MgYPdAu, (110) thin film, thickness ≈ 12 Å, Cu substituted for the outermost Au by HSE06 → calculated band-gap energy 0.00 eV
NbCoTe₂ (space group P3m1), atomically thin sheet, 1 monolayer by rVV10 → calculated band-gap energy 0.34 eV